First-principles data

## CsK$_{2}$ScV$_{2}$O$_{8}$ [P$\bar{3}$m1], -1% [11$\bar{2}$0] uniaxial strain
DFT (PBE) results
volume: 16.6 Å3/atom

## K$_{2}$Ag$_{2}$SeTe [P4mm], +2.4% [001] uniaxial strain
DFT (PBE) results
volume: 29.7 Å3/atom

## Sr$_{6}$Ru$_{2}$ZnO$_{12}$ [C2/m]
DFT (PBE) results
lattice parameter along the a axis: 16.65 Å
b-axis lattice constant: 5.543 Å
c-axis lattice parameter: 6.977 Å
crystallographic density D$_{x}$: 5.539 g/cm^3
mean nearest-neighbor separation: 2.120 Å
β (conventional cell): 113.4 degrees

## KLaZrTiO6 [I-4], +3% biaxial strain in the (001) plane, other dimensions held
DFT-LDA results
calculated lowest direct band-gap energy E$_{dir}$: 2.315 eV